Calculated properties

Q: What does r2SCAN meta-GGA give for Sc3Sn7 (131) (Cmmm)?
A: The surface formation energy is 0.68 J/m2.

Q: What does r²SCAN+rVV10 give for NaMnCl4 (71-5) (C2/c) (remark: perhaps lowered by a distortion)?
A: The surface formation energy is 0.21 J/m2.